Crystal  Symmetry  Case  Functional  Remark  Result
MgAg2GeS4  I-42m  -  PBEsol+D3  -  mean electron mass 0.18 electron masses
μ-Co7Nb6  #166  at 10 GPa  r2SCAN meta-GGA  -  density of states within about 0.4 eV of the Fermi level 1.066 states/eV per atom; spin polarisation near the Fermi level -13.95 %; largest spin moment on one atom 1.697 μB
monoclinic Fe5Pt  #12  spins ferromagnetic  DFT (PBEsol)  -  net moment 2.26 μB per atom
CSe2  P-3m1  -  rev-vdW-DF2  -  energy of formation 1.32 eV per atom
cubic CuBC4N4  #215  +2% biaxial strain in the (110) plane  DFT (PBEsol)  -  energy relative to the unstrained cell 1.874 meV/atom; mean in-plane stress, positive in tension 1.096 GPa
monoclinic ordered MgGe0.5Sn1.5O3  #8  -  MACE-MPA-0 (machine-learned potential)  doubtful: it relaxed to a cell whose proportions differ from the given one's by over 8%  shear modulus (Hill average) 15.33 GPa; Young's modulus (Hill average) 42.27 GPa; Poisson's ratio (Hill average) 0.379; longitudinal speed of sound in a polycrystal 4.203 km/s; transverse speed of sound in a polycrystal 1.854 km/s; elastic Debye temperature 238.7 K
monoclinic Pb6S5Se  #12  +0.8% uniaxial strain along [100]  DFT (PBEsol)  -  energy relative to the unstrained cell 0.312 meV/atom; uniaxial stress, positive in tension 0.504 GPa
Yb2FeH6  Fm-3m  -  PET-OMat-S (machine-learned potential)  -  bulk modulus 97 GPa
tetragonal PbNiFe2  #123  -  PET-OMat-S (machine-learned potential)  without LO-TO splitting  top optical phonon 221 cm⁻¹
monoclinic NiCo4Rh3  #6  -  SevenNet-l3i5 (machine-learned potential)  -  bulk modulus 234 GPa
WNbTe4  -  isolated sheet  WC  -  density of states within about 0.2 eV of the Fermi level 0.696 states/eV per atom
tetragonal ordered Ca0.5Sr0.5TiO3  #123  -  DFT (PBEsol)  -  volume 11.6 Å³ per atom
monoclinic VTa2TiS8  #10  -  r²SCAN+D3(BJ)  -  volume 19.1 Å³ per atom
tetragonal In2AuPd2Co  #115  -  DFT (PBEsol)  -  energy of formation -0.12 eV per atom
orthorhombic PtZrSi  #62  +2% uniaxial strain along [001]  PET-OMat-S+D3(BJ) (machine-learned potential)  -  energy relative to the unstrained cell 5.655 meV/atom; uniaxial stress, positive in tension 5.561 GPa
orthorhombic NbHf2VO8  #35  -  DFT (PBEsol)  -  density of states within about 0.4 eV of the Fermi level 0.322 states/eV per atom; spin polarisation near the Fermi level 96.59 %; largest spin moment on one atom 1.675 μB